Simulation summary

protolysis reaction NbF5(g) + CH3C(O)OH(g) → Nb(CH3C(O)O)F4(g) + HF(g) by ωB97X-D3(BJ) => new Nb–O bond length in the first product 2.13 angstrom, Nb-O Mayer BO (bond formed, product 1) 1.13, Hirshfeld atomic charge of niobium in product 1 1.08 e, length of the new hydrogen–fluorine bond in the second reaction product 0.93 angstrom, Mayer's bond order for the new hydrogen-fluorine bond in the second-listed product 0.97